## α-cristobalite SiO2(101) slab with single (Q3) silanols at a coverage of 4.9 nm⁻², N atom (in C4H13N2Si; bonded to 2 C and Si) of the adsorbed product of the step O-H* + SiH(NMe2)3 → O-SiH(NMe2)2* + HNMe2, areal coverage of 0.61 per square nanometer
PBEsol ΔSCF on r2SCAN+rVV10 geometries results
remark: not checked against measurements; the product may have lower forms
N 1s CLS (ref.: N bonded to 2 C and Si in SiH(NMe2)3 gas): 0.46 eV

## 4H-silicon carbide, C_Si–N_C complex, 4H polytype, charge +1, on the Si site with 4 C at 1.88 to 1.89 Å and the C site with 4 Si at 1.88 to 1.90 Å, atom: N with 3 Si at 1.78 Å, part of the defect
r2SCAN ΔSCF results
remark: such values missed their lab check
N 1s BE shift referenced to the nitrogen-on-carbon defect with charge +1: -1.61 eV
initial-state N 1s binding-energy shift with respect to the N_C defect with charge +1: -1.74 eV
core-hole screening contribution to the N 1s binding-energy shift with respect to substitutional N_C with charge +1: 0.13 eV

## alpha-gallium nitride, As_N–As_N complex, charge +2, atom: N with 4 Ga at 1.91 to 1.98 Å, 3.5 Å from the defect
r2SCAN ΔSCF results
remark: such values missed their lab check
N 1s XPS chemical shift relative to the defect-free host: 0.81 eV
initial-state N 1s binding-energy shift with respect to the pristine crystal: 0.96 eV
core-hole screening component of the nitrogen 1s XPS chemical shift vs. the defect-free crystal: -0.15 eV

## bare Ge(100), with buckled dimers (p(2×2)), N atom (bonded to 2 C, and to Ge of the surface) of intact adsorbed pyridine, coverage 0.78 per nm²
r2SCAN ΔSCF on r2SCAN+rVV10 geometries results
remark: not checked against measurements; less sure, as electrons probably drifted into a level that the hole pulls down
core-level N 1s binding-energy shift (relative to N bonded to 2 C in gaseous pyridine): 0.50 eV
final-state (screening) part of the N 1s shift (relative to N bonded to 2 C in gaseous pyridine): -2.62 eV

## pristine NiSi(010) in the Pnma setting with b as the smallest lattice parameter, N atom (bonded to 2 Si and 2 Ni of the surface) of reacted NO (split into N (on Ni and Si) and O (on Si)), areal coverage of 0.89 per square nanometer
RPBE ΔSCF on r2SCAN+rVV10 geometries results
remark: not checked against measurements; the thin slab distorts; the surface is metastable, as it has a lower form; other products may be lower
N 1s BE shift from N with 3 bonded H neighbors in NH3 vapor (WF of the adsorbate-free surface added): -4.36 eV

## Ru(0001) with one hcp-bound O atom per four top-layer Ru atoms (2×2 periodicity), N atom (bonded to 2 C and Ta; one of 5 alike) of intact adsorbed Ta(NMe2)5, areal coverage of 0.99 per square nanometer
PBEsol ΔSCF on r2SCAN+rVV10 geometries results
remark: not checked against measurements; the hole is probably overscreened in this small cell
core-level N 1s binding-energy shift (relative to N bonded to 2 C and Ta in gaseous Ta(NMe2)5, 1.44, 1.45 and 2.03 Å from its heavy neighbours, after adding the adsorbate-free surface's work function): 0.35 eV

## Si3N4 layer on the (001) surface of silicon, N atom (bonded to 3 Si at 1.71 to 1.76 Å; 2.6 Å from the defect's centre; 0.1 Å into the amorphous Si3N4 from the interface) at an N dangling bond (backed by two Si) with O in place of the N (charge 0; 0.6 Å into the amorphous Si3N4 from the interface) in a stack
PBEsol ΔSCF on HSE06 geometries results
remark: atoms' shifts narrowly missed their lab check; one small model of the interface
N 1s core-level shift relative to the same atom in the defect-free structure: -0.22 eV
contribution of initial-state effects to the nitrogen 1s XPS shift compared with the same atom without the defect: -0.26 eV
final-state (screening) contribution to the N 1s binding energy shift relative to the same atom in the defect-free structure: 0.04 eV

## hydroxyl-terminated α-Al2O3(0001) at a bridging OH coverage of 15.3 nm⁻², N atom (in C10H24MoN3; bonded to 2 C and Mo; accepting an H bond from O) of the adsorbed product of the step O-H* + Mo(NtBu)2(NMe2)2 → O-Mo(NtBu)2(NMe2)* + HNMe2, areal coverage of 0.73 per square nanometer
PBEsol ΔSCF on r2SCAN+rVV10 geometries results
remark: not checked against measurements; the product may have lower forms
core-level N 1s binding-energy shift (relative to N bonded to 2 C and Mo in gaseous Mo(NtBu)2(NMe2)2): -0.27 eV